Simulation summary

We ran r²SCAN+rVV10 on C₁₂H₂₆S₂ (space group P1̄) and found that its electron effective mass m_n* (density of states) is 3.6 m_0, its conduction-band effective DOS at 300 K is 1.7e+20 per cm³, its energy of the next conduction band above the lowest one is 0.18 eV, its effective hole mass is 5.6 m_0, its m_dh* is 4.1 m_0 and its effective density of states for holes at T = 300 K is 2.1e+20 per cm³.

When Fr₅NpO₆ (space group C2/m) is calculated with r²SCAN+rVV10, the electron effective mass m_n* (density of states) is 33 m_0, the conduction-band effective DOS at 300 K is 4.7e+21 per cm³, the energy of the next conduction band above the lowest one is 0.90 eV, the effective hole mass is 2.0 m_0, the m_dh* is 4.0 m_0 and the effective density of states for holes at T = 300 K is 2e+20 per cm³.